Computed values

delafossite ScAgO₂ (space group R3̄m, No. 166), hole transport | HSE06 + SOC | S (600 K, doping 1e+18 cm⁻³) 788 μV/K | S (600 K, doping 1e+19 cm⁻³) 589 μV/K | S (600 K, doping 1e+20 cm⁻³) 392 μV/K | S (600 K, doping 1e+21 cm⁻³) 205 μV/K
HP-clinoenstatite magnesium metasilicate, mobile electrons | HSE06 + SOC | S (600 K, doping 1e+18 cm⁻³) -471 μV/K | S (600 K, doping 1e+19 cm⁻³) -276 μV/K | S (600 K, doping 1e+20 cm⁻³) -108 μV/K
AlCdCuTe₃ (space group Cm, No. 8), mobile electrons | r²SCAN + SOC | S (600 K, doping 1e+18 cm⁻³) -404 μV/K | S (600 K, doping 1e+19 cm⁻³) -242 μV/K | S (600 K, doping 1e+20 cm⁻³) -158 μV/K | S (600 K, doping 1e+21 cm⁻³) -51 μV/K
zinc-blende magnesium selenide, hole transport | r²SCAN + SOC | S (600 K, doping 1e+18 cm⁻³) 716 μV/K | S (600 K, doping 1e+19 cm⁻³) 518 μV/K | S (600 K, doping 1e+20 cm⁻³) 323 μV/K | S (600 K, doping 1e+21 cm⁻³) 154 μV/K
RhBiS (space group P2₁3, No. 198), mobile electrons | r²SCAN + SOC (remark: The undoped crystal's own electrons and holes change the coefficient by 10 μV/K or more up to 10¹⁹ per cm³ at 600 K and up to 10²⁰ at 900 K, and the second set's often at heavier doping and lower temperature too. Those values, of which some even have their sign reversed, hang on the gap, and on giving electrons and holes the same relaxation time. r2SCAN usually makes a gap too narrow. HSE06 gives these bands a gap of 0.74 eV) | S (600 K, doping 1e+18 cm⁻³) 116 μV/K | S (600 K, doping 1e+19 cm⁻³) -344 μV/K | S (600 K, doping 1e+20 cm⁻³) -352 μV/K | S (600 K, doping 1e+21 cm⁻³) -168 μV/K
Al₂GaAs₃ (space group Cc, No. 9), mobile electrons | r²SCAN + SOC | S (600 K, doping 1e+18 cm⁻³) -582 μV/K | S (600 K, doping 1e+19 cm⁻³) -385 μV/K | S (600 K, doping 1e+20 cm⁻³) -201 μV/K | S (600 K, doping 1e+21 cm⁻³) -90 μV/K
anatase hafnium dioxide, hole transport | r²SCAN + SOC | S (600 K, doping 1e+18 cm⁻³) 832 μV/K | S (600 K, doping 1e+19 cm⁻³) 633 μV/K | S (600 K, doping 1e+20 cm⁻³) 436 μV/K | S (600 K, doping 1e+21 cm⁻³) 247 μV/K
Na₂K₄TeO₆ (space group P2₁/c, No. 14), hole transport | HSE06 + SOC (remark: The holes are so heavy that they may hop rather than move in bands, which the calculation assumes) | S (600 K, doping 1e+18 cm⁻³) 824 μV/K | S (600 K, doping 1e+19 cm⁻³) 626 μV/K | S (600 K, doping 1e+20 cm⁻³) 427 μV/K | S (600 K, doping 1e+21 cm⁻³) 230 μV/K
kyanite (Al2SiO5) (space group P-1), holes | HSE06 + SOC | S (600 K, doping 1e+18 cm⁻³) 748 μV/K | S (600 K, doping 1e+19 cm⁻³) 550 μV/K | S (600 K, doping 1e+20 cm⁻³) 352 μV/K | S (600 K, doping 1e+21 cm⁻³) 159 μV/K
ordered BaHf₀.₅Zr₀.₅S₃ (space group Fm3̄m, No. 225), mobile electrons | HSE06 + SOC | S (600 K, doping 1e+18 cm⁻³) -577 μV/K | S (600 K, doping 1e+19 cm⁻³) -381 μV/K | S (600 K, doping 1e+20 cm⁻³) -201 μV/K | S (600 K, doping 1e+21 cm⁻³) -66 μV/K
BiCaSbO₆ (space group P3̄1c, No. 163), mobile electrons | r²SCAN + SOC | S (600 K, doping 1e+18 cm⁻³) -490 μV/K | S (600 K, doping 1e+19 cm⁻³) -295 μV/K | S (600 K, doping 1e+20 cm⁻³) -125 μV/K
Bi₂MgBa₂ (space group Cmc2₁, No. 36), hole transport | HSE06 + SOC | S (600 K, doping 1e+18 cm⁻³) 469 μV/K | S (600 K, doping 1e+19 cm⁻³) 322 μV/K | S (600 K, doping 1e+20 cm⁻³) 156 μV/K | S (600 K, doping 1e+21 cm⁻³) 32 μV/K
NdNaSe₂ (space group R3̄m, No. 166), mobile electrons | r²SCAN + SOC | S (600 K, doping 1e+18 cm⁻³) -613 μV/K | S (600 K, doping 1e+19 cm⁻³) -415 μV/K | S (600 K, doping 1e+20 cm⁻³) -224 μV/K | S (600 K, doping 1e+21 cm⁻³) -77 μV/K
SnCdNa₂S₄ (space group I4̄, No. 82), hole transport | r²SCAN + SOC | S (600 K, doping 1e+18 cm⁻³) 640 μV/K | S (600 K, doping 1e+19 cm⁻³) 443 μV/K | S (600 K, doping 1e+20 cm⁻³) 259 μV/K | S (600 K, doping 1e+21 cm⁻³) 122 μV/K
CuGaSeS (space group I212121), holes | HSE06 + SOC | S (600 K, doping 1e+18 cm⁻³) 645 μV/K | S (600 K, doping 1e+19 cm⁻³) 448 μV/K | S (600 K, doping 1e+20 cm⁻³) 263 μV/K | S (600 K, doping 1e+21 cm⁻³) 120 μV/K
BaZnAs2O7 (space group P21/c), electrons | HSE06 + SOC | S (600 K, doping 1e+18 cm⁻³) -478 μV/K | S (600 K, doping 1e+19 cm⁻³) -283 μV/K | S (600 K, doping 1e+20 cm⁻³) -114 μV/K